First-principles data

Formula; Space group; System; Theory; Surface energy [J/m^2]
La3Pd2Cu3; Cmcm; (001) surface plane; r2SCAN; 0.96
C12N2F10; C2/c; (201) surface plane; r2SCAN+rVV10; 0.13
La16IrSi11; P-4; (211) surface; r2SCAN; 0.96
Li2RhGa; F-43m; (111) surface plane; PBEsol; 0.96
Zr8C3N2; C2/m; (111) surface plane; r2SCAN+rVV10; 2.36
YAg2; I4/mmm; (110) surface plane; r2SCAN+rVV10; 1.24
MgZnS2; I-42d; (103) surface plane; r2SCAN; 0.74
Pd5B; P21/c; (010) surface plane; RPBE; 1.15
antiperovskite Mn3CuN; Pm-3m; (310) surface; r2SCAN; 1.74
beta-MgPd3; Pm-3m; (221) surface; r2SCAN; 1.53
LaZn2PN4; I-42m; (103) surface plane; r2SCAN; 1.69
Bi14O20(SO4); Cm; (22-1) surface plane; r2SCAN; 0.26